TASK on r²SCAN+rVV10 geometries run on short-circuited Ag(111)/HfO2(111)/Ag(111) capacitor with the film in the ferroelectric Pca2_1 phase, 6 cation planes thick, fcc Ag strained to fit the film, abrupt single-domain model, polarization counted from cubic fluorite (remark: not checked against measurements; the electrode is strained by up to 7.0%; an electrode reconstructed) finished: electric field across the film thickness (negative when opposing the polarisation) = -4.3 MV/cm
LDA on r²SCAN+rVV10 geometries run on short-circuited W(110)/Pca2_1-Hf0.5Zr0.5O2(001)/W(110) heterostructure, 8 cation planes thick, ordered alloy, bcc W strained to fit the film, abrupt single-domain model, polarization counted from cubic fluorite, with La in place of all the outermost cations and 1/2 O removed for each outermost cation at its top interface, polarized toward the top interface (remark: not checked against measurements) finished: electric field across the film thickness (negative when opposing the polarisation) = 0.5 MV/cm
PBEsol on r²SCAN+rVV10 geometries run on parallel-plate capacitor of wurtzite-type Al0.67Sc0.33N(0001) with both Mo(110) plates grounded, 8 cation planes thick, ordered alloy with zigzag chains of the rarer cation, bcc Mo strained to fit the film, single domain, with Ti in place of the metal of the electrode's first plane at its top interface, polarized toward the top interface (remark: not checked against measurements; an interface reacted) finished: electric field across the film thickness (negative when opposing the polarisation) = -1.0 MV/cm
r²SCAN+rVV10 run on T-phase (P4mm) BaTiO3 (001) layer between two grounded Cr (001) contacts, 16 cation planes thick, ending in TiO2 below and BaO above, bcc Cr strained to fit the film, abrupt single-domain model, polarized away from the top interface (remark: not checked against measurements; carriers spilled into the film in r2SCAN+rVV10, so barriers and fields reflect a pinned band edge, not the interface) finished: electric field across the film thickness (negative when opposing the polarisation) = 1.5 MV/cm
PBEsol on r²SCAN+rVV10 geometries run on MFM capacitor at 0 V (ferroelectric: Pca21 Hf0.5Zr0.5O2 (001), both electrodes: Si-terminated CoSi2 (001)), 8 cation planes thick, ordered alloy, fluorite-type CoSi2 strained to fit the film, abrupt single-domain model, polarization counted from cubic fluorite, with 1/2 O removed and 1/2 F added for each outermost cation at its top interface, polarized away from the top interface (remark: not checked against measurements; the electrode is strained by up to 5.1%) finished: electric field across the film thickness (negative when opposing the polarisation) = 1.8 MV/cm
LDA on r²SCAN+rVV10 geometries run on short-circuited Mo(110)/Pca2_1-Hf0.5Zr0.5O2(001)/Mo(110) heterostructure, 8 cation planes thick, ordered alloy, bcc Mo strained to fit the film, abrupt single-domain model, polarization counted from cubic fluorite, with Ru in place of the metal of the electrode's first plane at its top interface, polarized away from the top interface (remark: not checked against measurements) finished: electric field across the film thickness (negative when opposing the polarisation) = -2.1 MV/cm